First-principles data

DFT-r2SCAN predicts that monoclinic InPd3Ti (#15) has a permittivity at 633 nm (ε1) of 1.9 and a permittivity at 633 nm (ε2) of 23.

r²SCAN+rVV10 predicts that BaLa4Te5 (C2/m) has a permittivity at 633 nm (ε1) of 0.74 and a permittivity at 633 nm (ε2) of 3.6.

DFT-r2SCAN predicts that tetragonal Ga9Hf2Mg (#123) has a permittivity at 633 nm (ε1) of -14 and a permittivity at 633 nm (ε2) of 30.

DFT-r2SCAN gives orthorhombic Ti6CuN4 (#63) a permittivity at 633 nm (ε1) of -3.3 and a permittivity at 633 nm (ε2) of 18.

DFT-r2SCAN predicts that rhombohedral Al3Au4Zr (#166) has a permittivity at 633 nm (ε1) of -5.5 and a permittivity at 633 nm (ε2) of 27.

DFT-r2SCAN predicts that tetragonal InRhSr2Ba (#123) has a permittivity at 633 nm (ε1) of -1.1 and a permittivity at 633 nm (ε2) of 10.

DFT-r2SCAN gives cubic Al2RhLi (#225) a permittivity at 633 nm (ε1) of -6.7 and a permittivity at 633 nm (ε2) of 3.2.

DFT-r2SCAN predicts that orthorhombic ZnRu6Ta5 (#65) has a permittivity at 633 nm (ε1) of 13 and a permittivity at 633 nm (ε2) of 22.

DFT-r2SCAN gives YPd5Si2 (Immm) a permittivity at 633 nm (ε1) of -6.5 and a permittivity at 633 nm (ε2) of 20.

DFT-r2SCAN gives C15 Pd2Ca (#227) a permittivity at 633 nm (ε1) of -9.6 and a permittivity at 633 nm (ε2) of 15.

DFT-r2SCAN predicts that Er2Mg (I4/mmm) has a permittivity at 633 nm (ε1) of 1.5 and a permittivity at 633 nm (ε2) of 19.

DFT-r2SCAN gives monoclinic AuPd2Mg8 (#12) a permittivity at 633 nm (ε1) of -19 and a permittivity at 633 nm (ε2) of 14.